| compound | system | theory | remark | result |
|---|---|---|---|---|
| polar orthorhombic (Pca21) Hf0.5Zr0.5O2 with Lu on 3.12% of the cation sites and Ta on 3.12% of the cation sites | stress-free, one quasi-random Hf15Zr15LuTaO64 cell, uniform polarization reversal with the polar and spacer layers swapping roles | r2SCAN+rVV10 | another path to the same state is lower | volume per cation at the transition state 35.79 Å3; computed energy gap (at the transition state) 4.6 eV |
| P6_3mc AlN | (0001) film at -3% biaxial strain, lowest unconstrained path found for polarization reversal in 48 formula units | r2SCAN+rVV10 | - | volume per cation at the transition state 20.25 Å3; (c/a)_TS 1.714; computed energy gap (at the transition state) 4.8 eV |
| wurtzite Al0.75Sc0.25N with Ga on 33.3% of the cation sites | stress-free, one quasi-random Al20Ga16Sc12N48 cell | r2SCAN+rVV10 | - | volume per cation site 23.14 Å3; lattice parameter ratio c/a 1.574; ⟨u⟩ 0.3866 |
| polar orthorhombic (Pca21) Hf0.5Zr0.5O2 with Y on 6.25% of the cation sites and compensating vacancies on 1.56% of the O sites | (111) film at +2% biaxial strain, one quasi-random Hf15Zr15Y2O63 cell, uniform polarization reversal through the tetragonal structure | r2SCAN+rVV10 | - | volume per cation at the transition state 34.32 Å3; computed energy gap (at the transition state) 4.0 eV |
| polar orthorhombic (Pca21) HfO2 with Y on 6.25% of the cation sites and compensating vacancies on 1.56% of the O sites | stress-free, one quasi-random Hf30Y2O63 cell, uniform polarization reversal through the tetragonal structure | r2SCAN+rVV10 | the tetragonal structure is distorted | volume per cation at the transition state 33.51 Å3; computed energy gap (at the transition state) 4.4 eV |
| wurtzite AlN doped with 8.33% B on the cation sites | (0001) film at +2% biaxial strain, one quasi-random Al44B4N48 cell | r2SCAN+rVV10 | - | volume per cation site 20.47 Å3; lattice parameter ratio c/a 1.553; ⟨u⟩ 0.3867; average in-plane stress (positive = tensile, negative = compressive) 9.2 GPa |
| monoclinic (P21/c) ZrO2 with La on 6.25% of the cation sites and compensating vacancies on 1.56% of the O sites | clamped to the polar phase's (111) plane at 0% biaxial strain, in its own lowest orientation, one quasi-random Zr30La2O63 cell | r2SCAN+rVV10 | the monoclinic phase is strongly distorted | volume per cation site 33.71 Å3; average in-plane stress (positive = tensile, negative = compressive) -7.0 GPa |
| antipolar orthorhombic (Pbca) HfO2 with Ti on 6.25% of the cation sites | clamped to the polar phase's (111) plane at +2% biaxial strain, in its own lowest orientation, one quasi-random Hf30Ti2O64 cell | r2SCAN+rVV10 | - | volume per cation site 33.44 Å3; average in-plane stress (positive = tensile, negative = compressive) 8.8 GPa |